Simulation summary

Compound, Case, Method, Remark, Result
clean β-Si₃N₄(0001) surface, "band of the antisymmetric Si-N stretch of N bonded to Hf and two Si (mixed with the Hf-N stretch of N bonded to Hf and two Si; one mode per cell) at the reacting site after the step Hf(NEtMe)4 → Hf(NEtMe)3* + NEtMe*, 1.5 nm² supercell", PBEsol, not checked against measurements; the product may have lower forms, "infrared intensity (per cell, field normal to the surface) 77 km/mol"
amorphous SiO₂ with a surface OH density of 4.1 nm⁻², "band of the torsion of OH bonded to Si (mixed with the motion of the slab's own bonds; one mode per cell) at the reacting site after the step O-H* + SiMe3Cl → O-SiMe3* + HCl, 1.5 nm² supercell", PBEsol, "not checked against measurements; one small patch, and a learned potential made the glass; the product may have lower forms; less sure, as it couples to atoms that were held; rough, from few k-points", "infrared intensity (per cell, summed over both in-plane directions) 300 km/mol"
"Si(100)-(2×1), with one H on each dimer atom", "band of the bend of SiH bonded to three Si (2 modes per cell) at the reacting site before the step Si-H* + Hf(NEtMe)4 → Si-NEtMe* + HfH(NEtMe)3, 1.2 nm² cell", r2SCAN+rVV10, "not checked against measurements; this method's intensities are noisy on Si and Ge, and weak ones by twofold or more", "infrared intensity (per cell, field normal to the surface) 0.9 km/mol"
"Ge(100)-(2×1), with one H on each dimer atom", "band of the antisymmetric C-H stretch of CH2 bonded to C and N (2 modes per cell) at the reacting site after the step Ge-H* + Hf(NEtMe)4 → Ge-Hf(NEtMe)3* + HNEtMe, 1.3 nm² cell", r2SCAN+rVV10, "not checked against measurements; this method's intensities are noisy on Si and Ge, and weak ones by twofold or more; the product may have lower forms", "infrared intensity (per cell, field normal to the surface) 27 km/mol"
hydroxylated α-Al₂O₃(0001) (15.3 bridging OH/nm²), "band of the bend of OH bonded to two Al (the 4th highest in wavenumber of 4 such; one mode per cell) at the reacting site after the step O-H* + O-HfCl3* → (O)2HfCl2* + HCl (earlier: HfCl4 binds at O-H and loses Cl as HCl), 1.4 nm² supercell", PBEsol, "not checked against measurements; the product may have lower forms; less sure, as it couples to atoms that were held", "infrared intensity (per cell, field normal to the surface) 0.7 km/mol"
AlN(10-10) with NH₂ and H coadsorbed one per site on all first-layer Al and N atoms respectively, "band of the rock of NH2 bonded to Al (6 modes per cell), 0.9 nm² supercell", rev-vdW-DF2, not checked against measurements, "infrared intensity (per cell, field normal to the surface) 59 km/mol"
(-111) facet of monoclinic HfO₂ hydroxylated to 2.3 terminal and 2.3 bridging OH sites per nm², "band of the bend of OH bonded to two Hf (the highest in wavenumber of 3 such; one mode per cell) at the reacting site after the step O-H* + MoO2Cl2 → O-MoO2Cl* + HCl, 1.3 nm² supercell", PBEsol, not checked against measurements; the product may have lower forms, "infrared intensity (per cell, field normal to the surface) 0.5 km/mol"
bare Ru(0001), "band of the rock of CH3 bonded to O (mixed with the up-and-down vibration of H bonded to three Ru; 2 modes per cell) at the reacting site before the step OMe* + H* → MeOH (earlier: MeOH dissociates at a bond to H), 1.0 nm² cell", r2SCAN+rVV10, not checked against measurements, "infrared intensity (per cell, field normal to the surface) 0.0 km/mol"